DFT results

crystal  case  theory  remark  isotropic HFCC (195Pt) of the atom with the largest spin population, charge state -1 [MHz]
Pt on Si's site near the interface of pseudomorphic Si0.75Ge0.25 on Si(001)  1.9 Å into Si from interface 1, 4-fold Si-coordinated site  HSE  one site in one model; this method missed its lab check  -251.5